Calculated properties

compound; space group; theory; result
monoclinic Ag2SiS3; P2_1/c; HSE06; "valence band complexity factor N_v*K* from HSE06 1.6; HSE06 hole effective mass along the lightest direction 1.38 m_0; HSE06 hole effective mass along the heaviest direction 2.67 m_0; smallest HSE06 direct gap between the top two valence bands near the band edge 0.01 eV; assured valence-band Fermi surface complexity factor N_v*K* from HSE06 1.6; assured HSE06 hole DOS effective mass 2.73 m_0"
cubic Dy3Se4; I-43d; r2SCAN+rVV10; formation enthalpy -2.10 eV/atom
trigonal Cu18Sc17VO36; P-3m1; r2SCANh; V/N 12.6 Å^3/atom
triclinic HfCd7Sn8Sb8As8; P1; r2SCAN+rVV10; "shear modulus of elasticity 18 GPa; modulus of elasticity in tension 48 GPa"